{"compound": "ZrSiC2", "space_group": "P3m1", "method": "rev-vdW-DF2", "E_f [eV/atom]": -0.08}
{"compound": "CuPt4Ta2Ti3", "space_group": "P4mm", "method": "DFT-PBE", "E_f [eV/atom]": -0.64}
{"compound": "BN2Sc", "space_group": "R-3m", "method": "DFT (LDA)", "E_f [eV/atom]": -0.63}
{"compound": "CdGe2SnTe5", "space_group": "P3m1", "method": "PET-OMat-S (machine-learned potential)", "remark": "doubtful: it includes the strain energy of another functional's geometry", "E_f [eV/atom]": -0.13}
{"compound": "Hf2N5Ti3", "space_group": "Immm", "method": "DFT-PBE", "E_f [eV/atom]": -1.84}
{"compound": "La3O7Ta", "space_group": "Cmmm", "method": "SevenNet-l3i5 (machine-learned potential)", "E_f [eV/atom]": -3.37}
{"compound": "MoO6W", "space_group": "P4mm", "method": "DFT-PBEsol", "remark": "doubtful: it includes the strain energy of another functional's geometry", "E_f [eV/atom]": -2.07}
{"compound": "In2O3", "space_group": "Pbcn", "method": "rSCAN", "remark": "doubtful: it includes the strain energy of another functional's geometry", "E_f [eV/atom]": -1.85, "measured": "In2O3 (Ia-3): formation enthalpy = -221.3 kcal/mol (298 K)"}
{"compound": "Br3Cl3Cu2K2", "space_group": "Cm", "method": "DFT-PBE", "remark": "doubtful: it includes the strain energy of another functional's geometry", "E_f [eV/atom]": -1.00}
{"compound": "Hf3N5Zr2", "space_group": "Immm", "method": "DFT-r2SCAN", "remark": "doubtful: it includes the strain energy of another functional's geometry", "E_f [eV/atom]": -1.99}
{"compound": "V7Fe3B8", "space_group": "P6/mmm", "method": "DFT-PBE", "E_f [eV/atom]": -0.69}
{"compound": "Al2InSb3", "space_group": "Imm2", "method": "PET-MAD-S 1.6 (machine-learned potential)", "E_f [eV/atom]": -0.25}
{"compound": "BiHg6P", "space_group": "P-6m2", "method": "PBE+D3(BJ)", "E_f [eV/atom]": 0.26}
{"compound": "As4Mg4RbSc", "space_group": "P2/m", "method": "PET-OMat-S (machine-learned potential)", "E_f [eV/atom]": -0.66}
{"compound": "B4GaN3P2", "space_group": "R3m", "method": "PET-MAD-S 1.6 (machine-learned potential)", "E_f [eV/atom]": -0.40}
{"compound": "CoHfSi", "space_group": "F-43m", "method": "DFT-PBEsol", "E_f [eV/atom]": -0.63}
{"compound": "P4SeTi2", "space_group": "P-6m2", "method": "PW91", "E_f [eV/atom]": -0.12}
{"compound": "TiTaAl2", "space_group": "P4/mmm", "method": "PET-OMAD-S (machine-learned potential)", "E_f [eV/atom]": -0.33}
{"compound": "CoMnNi2", "space_group": "C2/m", "method": "SevenNet-l3i5 (machine-learned potential)", "E_f [eV/atom]": 0.01}
{"compound": "Bi3GeSbSe7", "space_group": "P3m1", "method": "optB88-vdW", "E_f [eV/atom]": -0.36}
{"compound": "Al2GaN3", "space_group": "Cm", "system": "Cm order with 39% unlike pairs", "method": "DFT-PBEsol", "E_f [eV/atom]": -1.22}
{"compound": "B2Ga3P3Sb2", "space_group": "R3m", "method": "DFT-r2SCAN", "remark": "doubtful: it includes the strain energy of another functional's geometry", "E_f [eV/atom]": -0.02}
{"compound": "GeMgO6Si2", "space_group": "R3", "method": "DFT-PBE", "E_f [eV/atom]": -2.29}
{"compound": "CaO3Ru", "space_group": "I4/mcm", "method": "MACE-MPA-0 (machine-learned potential)", "E_f [eV/atom]": -1.91}